DFT results

At the r²SCAN+rVV10 level, Ge2Se3 in Pnma, #62 shows a crystal density of 5.368 g cm⁻³, an average nearest-neighbour interatomic distance of 2.540 Å, a unit-cell parameter a of 9.093 Å, a b lattice parameter of 3.673 Å, a unit-cell parameter c of 14.16 Å and a ⟨d_NN⟩ (Se site, 3-fold coordination) of 2.563 Å. At the r2SCAN meta-GGA level, Au5Pt in C2/m, #12 shows a crystal density of 19.04 g cm⁻³, an average nearest-neighbour interatomic distance of 2.854 Å, a unit-cell parameter a of 9.562 Å, a b lattice parameter of 2.966 Å, a unit-cell parameter c of 7.999 Å and a β angle of the conventional unit cell of 114.9 °. At the r2SCAN meta-GGA level, Ti3Cr2C2N3 in I4mm shows a crystal density of 5.479 g cm⁻³, an average nearest-neighbour interatomic distance of 2.076 Å, a unit-cell parameter a of 2.999 Å, a unit-cell parameter c of 21.14 Å and a ⟨d_NN⟩ (Ti site, 6-fold coordination) of 2.122 Å. According to r2SCAN meta-GGA, InAg3Y4 in P4/mmm, #123 has a crystal density of 6.716 g cm⁻³, an average nearest-neighbour interatomic distance of 3.156 Å, a unit-cell parameter a of 3.624 Å, a unit-cell parameter c of 14.95 Å and a ⟨d_NN⟩ (In site, 8-fold coordination) of 3.262 Å. At the DFT (PBEsol) level, RhSrH6 in R-3m, #166 shows a crystal density of 4.198 g cm⁻³, an average nearest-neighbour interatomic distance of 1.750 Å, a unit-cell parameter a of 6.386 Å, a unit-cell parameter c of 6.604 Å and a H-site bond distance averaged over the first neighbor shell of 1.649 Å. At the DFT (PBEsol) level, Al5PdTb in P4/mmm, #123 shows a crystal density of 5.330 g cm⁻³, an average nearest-neighbour interatomic distance of 2.662 Å, a unit-cell parameter a of 4.273 Å, a unit-cell parameter c of 6.828 Å and a ⟨d_NN⟩ (Tb site, 12-fold coordination) of 2.969 Å. At the r2SCAN meta-GGA level, MoNbO5 in P4/nmm, #129 shows a crystal density of 4.553 g cm⁻³, an average nearest-neighbour interatomic distance of 1.800 Å, a unit-cell parameter a of 6.997 Å, a unit-cell parameter c of 4.006 Å and a Nb-site bond distance averaged over the first neighbor shell of 1.814 Å. At the HSE06 hybrid DFT level, Sn2GeSi5 in Imm2, #44 shows a crystal density of 3.923 g cm⁻³, an average nearest-neighbour interatomic distance of 2.440 Å, a unit-cell parameter a of 8.140 Å, a b lattice parameter of 8.139 Å and a unit-cell parameter c of 11.51 Å. At the r2SCAN meta-GGA level, MoNi3 in P63/mmc shows a crystal density of 9.750 g cm⁻³, an average nearest-neighbour interatomic distance of 2.512 Å, a unit-cell parameter a of 5.028 Å, a unit-cell parameter c of 4.232 Å and a shortest interatomic distance involving Mo of 2.514 Å. At the HSE06 hybrid DFT level, SrMoS4 in I41/amd shows a crystal density of 2.937 g cm⁻³, an average nearest-neighbour interatomic distance of 2.319 Å, a unit-cell parameter a of 9.615 Å, a unit-cell parameter c of 7.630 Å and a S-site bond distance averaged over the first neighbor shell of 2.169 Å. According to r2SCAN meta-GGA, AlAg2ZnBa4 in C2, #5 has a crystal density of 4.889 g cm⁻³, an average nearest-neighbour interatomic distance of 3.053 Å, a unit-cell parameter a of 9.635 Å, a b lattice parameter of 23.71 Å, a unit-cell parameter c of 7.010 Å and a β angle of the conventional unit cell of 133.3 °. In experiments on CO2 (solid, Pa-3), the density is 1.565 g/cm³ (193 K). At the HSE06+D3 level, CO2 in P42/mnm (started as P41212) shows a crystal density of 1.607 g cm⁻³, an average nearest-neighbour interatomic distance of 1.162 Å, a unit-cell parameter c of 4.819 Å and a shortest interatomic distance involving C of 1.162 Å.